* orthorhombic SrO3 [Aea2, no. 41], (100) slab, 11.7 Å thick film: sX-LDA ionization energy 5.6 eV